PBEsol (partly with r2SCAN force constants) + T-matrix and Boltzmann transport predicts that the Na<sub>Ga</sub> defect in zincblende GaP (q = -2, defect density 1×10²⁰ cm⁻³, without phonon-carrier scattering) (remark: the same calculation in r2SCAN missed its lab check on dopants that give free carriers; the defect's scattering is probably a little low) has a lattice thermal conductivity κ<sub>L</sub> at room temperature including only the force-constant perturbation of the defect of 29.7 W/m-K.

LAK + defect scattering theory predicts that the V<sub>Ti</sub> defect in TiAl<sub>3</sub> (#139) (D0₂₂ phase) (remark: not checked against measurements) has a direction-averaged residual resistivity per atomic percent in the dilute limit of 38.6 μΩ cm per at.%.

ωB97M-V//r2SCAN+rVV10 gives fluorinated wz-ZnO(10-10) (11.9 F/nm²) with adsorbed AlCl₃ (coverage 0.75 per nm², intact) (remark: not checked against measurements; counts from the monomer, though the vapour can be largely dimers; the surface is metastable, as it has a lower form; at best metastable, as a reacted form is lower in r2SCAN+rVV10; a bond of the surface opens) an E<sub>ad</sub> (negative values indicate attraction to the surface) of -2.30 eV.

ωB97M-V without VV10//ωB97X-D3(BJ) predicts that gaseous WO2Br (name: bromodioxotungsten) has a dipole moment μ of 2.51 D.

B2GP-PLYP-D3(BJ)//ωB97X-D3(BJ) gives gaseous AuO⁻ (singlet, anion of: gold monoxide) an E(triplet) − E(singlet) of 0.67 eV.

r2SCAN with HSE06 band edges gives the Ru<sub>C</sub> defect in 4H-SiC (Wyckoff 2a site with 4 Si neighbours, mean distance 1.89 Å, under the most favourable growth conditions, Δμ_Ru = -0.84 eV and Δμ_C = -0.11 eV relative to the elemental phases) (remark: not converged with the cell's size; not checked against measurements) a charge-state +2 formation energy (E<sub>F</sub> at the VB maximum) of 4.33 eV, a charge-state +1 formation energy (E<sub>F</sub> at the VB maximum) of 4.95 eV, a charge-state 0 formation energy (E<sub>F</sub> at the VB maximum) of 5.91 eV, a charge-state -1 formation energy (E<sub>F</sub> at the VB maximum) of 8.85 eV, a charge-state -2 formation energy (E<sub>F</sub> at the VB maximum) of 11.89 eV and a midgap formation energy of 5.91 eV.

r2SCAN+rVV10 gives anatase TiO2 with 2 Al for Ti and 2 interstitial Li in 8 formula units (lowest arrangement found, stress-free, space group P-4m2) (remark: not checked against measurements) an effective CN of Al atoms of 6, a largest Al displacement magnitude u<sub>max</sub> from ideal positions of 0.00 Å, a largest O displacement magnitude u<sub>max</sub> from ideal positions of 0.09 Å, a mean bond distance around Li of 1.915 Å, a min. Li bond length of 1.915 Å and an effective CN of Li atoms of 4.

HSE06 on r2SCAN+rVV10 geometries predicts that an unsupported 6-cation-layer ZrO<sub>2</sub> (001) slab cleaved from the tetragonal P42/nmc phase (bare slab, Miller indices for a 3.6 × 3.6 × 5.2 Å cell) (remark: not checked against measurements; the k-mesh can miss a band edge) has an electron affinity (EA) based on the bulk conduction band edge, averaged over the top and bottom surfaces of 3.15 eV.